DFT (PBEsol) run on Na₃InI₂Cl₄ (space group No. 2), +2% (001) biaxial strain finished: volume = 29.8 Å³ per atom
DFT (PBEsol) run on Ti6AgSb2 (space group P-62m) finished: resistivity at 300 K = 74.3 μΩ cm
DFT (PBEsol) run on TaAuAg (space group P4/nmm) finished: lattice constant a = 2.847 Å, lattice constant c = 12.58 Å, density = 15.82 g/cm³, mean distance to the nearest neighbour = 2.847 Å
DFT (PBEsol) run on Zn₄S₃Se (space group No. 115), at 16 gigapascals finished: lowest optical phonon at the zone centre (negative if imaginary) = 41.31 cm⁻¹, mean electronic relative permittivity = 6.425, long-wavelength refractive index (mean over directions) = 2.535, birefringence (extraordinary less ordinary index) = -0.004
HISS run on Ni₂AuAg₃ (space group No. 123) (remark: doubtful) finished: lowest optical phonon at the zone centre (negative if imaginary) = 49.38 cm⁻¹
HSE06 hybrid DFT run on BeHgPb2As4 (space group I-42m) finished: energy of formation = -0.01 eV per atom
DFT (PBEsol) run on Si4Ge3Sn (space group P3m1) finished: density of states within about 0.2 eV of the Fermi level = 0.095 states/eV per atom
HSE06 hybrid DFT run on Zn2SnO4 (space group I-42m) finished: computed smallest direct gap = 2.764 eV
HSE06 hybrid DFT run on AgHfPO5 (space group C2/c) finished: computed band gap = 4.68 eV
DFT (PBEsol) run on InGaZnO₄ (space group No. 160) (remark: doubtful) finished: static permittivity = 11.5
vdW-DF3-opt2 run on RbAgS (space group P63/mmc) finished: mean electron mass = 0.07 electron masses
DFT (PBEsol) run on Mn₃Pd₂ (space group No. 123) (remark: not the ground state; doubtful) finished: energy of formation = 0.00 eV per atom